Simulation summary

r2SCAN+rVV10 gives the etch step *MoF4 + *F → MoF5(g) (the Mo is an adatom, and takes F from the terrace) on F-covered Mo(110) (3.6 F atoms per nm² on the terrace) (surface area of 1.12 nm² per cell) (remark: not checked against measurements; a higher saddle may lie on the way) an activation energy of 0.95 eV and a transition-state energy relative to the adsorbed products of 0.16 eV.

HSE06-D3(BJ)//r2SCAN+rVV10 with a CCSD(T) cluster correction predicts that the reaction O-SiHCl2* + H → O-SiHCl* + HCl (ligand's removal by a hydrogen atom; following O-H* + SiHCl3 → O-SiHCl2* + HCl; the grafted Si is bonded to one O of the surface) on α-cristobalite SiO2(101) with 4.9 single silanols per nm² (1.63 nm² cell) (remark: not checked against measurements) has a reaction barrier with respect to the adsorbed initial state of 0.97 eV, a ΔE‡ relative to separated reactants of 0.95 eV, a reverse energy barrier from the product state before desorption of 0.90 eV and an overall energy barrier including desorption (largest rise from any state to a subsequent one) of 0.97 eV.

r2SCAN+rVV10 gives the etch step Cl(g) → Cl (on its neighbour Si), with the surface's Ge-Si parted (the first reaction of Cl• near the Ge-Si dimer bond of (*Si)2(*SiCl)GeCl) on Si0.5Ge0.5(100)-(2×1) with one Cl per dimer atom (1.22 nm² cell, Si site starting with one 2.04 Å bond to Cl and 2.38, 2.39 and 2.46 Å bonds to Ge) (remark: this method missed its lab check on barriers; another bond may react more easily; no saddle was found; one random arrangement of the alloy; semilocal DFT tends to lower or remove radicals' barriers; the barrier from the intact adsorbed state is unknown) an E_a from the initial state of the path of 0.00 eV.

r2SCAN+rVV10 predicts that the reaction Mg(C5H5)2(g) + H* → MgC5H5* + C5H6(g) (exchange with a surface group; the molecule's C atom bonds to the surface group's H atom, and the rest of the molecule stays on the surface) at a surface N atom on H-terminated AlN(000-1) (three-quarters of the surface atoms H-terminated, A = 1.00 nm² per cell) (remark: not checked against measurements; crowded by its periodic images) has a transition-state energy relative to an intermediate of 1.46 eV, an apparent activation energy (TS relative to the separated reactants) of 0.51 eV and a ΔE‡_rev (referenced to an intermediate) of 0.60 eV.

r2SCAN+rVV10 gives the reaction OctSH → C8H17S* + H* (by S-H scission, with the H going to the surface's N; OctSH = 1-octanethiol) on pristine (100) surface of TiN (A = 1.78 nm² per cell) (remark: this method missed its lab check on barriers) a reaction barrier from the adsorbed state of 0.28 eV and an apparent barrier (transition state vs. separated reactants) of -1.23 eV.

r2SCAN+rVV10 predicts that the etch step (*Si)2(*SiF)SiF + HCl(g) → (*Si)2SiClF + *SiHF (HCl breaking the Si-Si dimer bond) on Si(100)-(2×1), with one F on each dimer atom (1.18 nm² cell) (remark: this method missed its lab check on barriers) has an activation energy E_a with respect to the adsorbed reactant state of 1.33 eV, an E(TS) − E(separated reactants) of 1.10 eV, a reverse barrier of 2.34 eV and an overall energy barrier (largest rise from any state to a later one) of 1.33 eV.

ωB97M-V//r2SCAN+rVV10 predicts that the reaction O-H* + Hf(OtBu)4 → O-Hf(OtBu)3* + tBuOH (Hf(OtBu)4 = tetrakis(tert-butoxo)hafnium) on β-Si3N4(0001) slab carrying 6.0 OH and 6.0 NH surface groups per nm² (A = 1.50 nm² per cell) (remark: r2SCAN+rVV10 missed its lab check on barriers; the slab has a lower form) has a reaction barrier from the adsorbed state of 0.35 eV and an apparent barrier (transition state vs. separated reactants) of -0.84 eV.

rev-vdW-DF2//r2SCAN+rVV10 gives the reaction OctSH → SH* + C8H17* (OctSH = 1-octanethiol) on bare (111) face of copper (A = 1.48 nm² per cell) (remark: r2SCAN+rVV10 missed its lab check on barriers) a reaction barrier from the adsorbed state of 1.10 eV and an apparent barrier (transition state vs. separated reactants) of -0.19 eV.

optB88-vdW//r2SCAN+rVV10 predicts that the reaction RuO3(OH)* + H2 → (RuO3(OH)·H2)* (with its H-H bond parted) on amorphous HfO2 with 6.7 OH per nm², carrying the product of O-H* + RuO4 → O-RuO3(OH)* (A = 1.19 nm² per cell) (remark: not checked against measurements; one patch of a glass that a learned potential made) has a reaction barrier from the adsorbed state of 0.25 eV, an apparent barrier (transition state vs. separated reactants) of 0.10 eV and an energy change of reaction from isolated reactants to adsorbed products of -3.01 eV.

r2SCAN+rVV10 gives the etch step (*Ge)2(*GeCl)GeCl + HF(g) → (*Ge)2GeClF + *GeHCl (HF breaking the Ge-Ge dimer bond) on Ge(100)-(2×1), with one Cl on each dimer atom (1.28 nm² cell) (remark: this method missed its lab check on barriers) an activation energy E_a with respect to the adsorbed reactant state of 1.48 eV, an E(TS) − E(separated reactants) of 1.20 eV, a reverse barrier of 0.86 eV and an overall energy barrier (largest rise from any state to a later one) of 1.48 eV.

optB88-vdW//r2SCAN+rVV10 gives the reaction RuCpEt(CO)2 → C9H9O2Ru* + H* (by C-H scission; RuCpEt(CO)2 = dicarbonyl(cyclopentadienyl)(ethyl)ruthenium) on bare (001) face of TiSi2 in the C54 structure (Strukturbericht notation) (A = 1.57 nm² per cell) (remark: r2SCAN+rVV10 missed its lab check on barriers; includes a rearrangement of the surface; the adsorbed molecule has a nearly broken bond; the slab has a lower form) a reaction barrier from the adsorbed state of 0.75 eV.

r2SCAN+rVV10 predicts that the etch step Cl2(g) → Cl (on 1 Pt) + Cl (on 3 Pt) (Cl2 breaking its Cl-Cl bond) on Pt(111) at zero adsorbate coverage (surface area of 1.07 nm² per cell) (remark: not checked against measurements; no saddle was found) has an E_a from the initial state of the path of 0.00 eV.

r2SCAN+rVV10 gives the etch step CCl4(g) → CCl (on 3 Ru) + 3 Cl (each on 2 Ru) (CCl4 breaking its C-Cl bond) on Ru(10-10) at zero adsorbate coverage (surface area of 0.92 nm² per cell) (remark: not checked against measurements; no saddle was found; r2SCAN+rVV10's magnetism here may be an artefact; the barrier from the intact adsorbed state is unknown) an E_a from the initial state of the path of 0.00 eV.

ωB97M-V//r2SCAN+rVV10 predicts that the ligand transfer F* + SiCl4 → Cl* + SiFCl3, which hands Cl to the added Al atom (originally bonded to 5 F; already with 1 Cl in place of as many F) on alpha-AlF3 (01-12) slab with one surplus AlF3 formula unit on the surface (surface area of 1.92 nm² per cell) (remark: r2SCAN+rVV10 missed its lab check on barriers; a lower path may exist; the barrier may be largely the molecule's release from another site) has an energy barrier from the adsorbed state of 1.14 eV, an energy of the transition state relative to the isolated reactants of 0.51 eV, a transition-state energy relative to the adsorbed products of 1.55 eV and an overall barrier including desorption (largest rise from any state to a later one) of 1.14 eV.

rev-vdW-DF2//r2SCAN+rVV10 predicts that the ligand transfer F* + SiCl4 → Cl* + SiFCl3, which hands Cl to a top Y atom (originally bonded to 8 F) on YF3(010) (1.66 nm² cell) (remark: r2SCAN+rVV10 missed its lab check on barriers) has an energy barrier from the adsorbed state of 0.80 eV, an energy of the transition state relative to the isolated reactants of 0.40 eV, a transition-state energy relative to the adsorbed products of 1.09 eV and an overall barrier including desorption (largest rise from any state to a later one) of 0.80 eV.

r2SCAN+rVV10 predicts that the reaction GaMe3 → GaMe2* + Me* (GaMe3 = trimethylgallium) on OH-terminated amorphous Al2O3 (7.2 OH nm⁻²) (A = 1.11 nm² per cell) (remark: this method missed its lab check on barriers; includes a surface proton's move; one patch of a glass that a learned potential made; other bonds change too; the slab has a lower form) has a reaction barrier from the adsorbed state of 1.64 eV.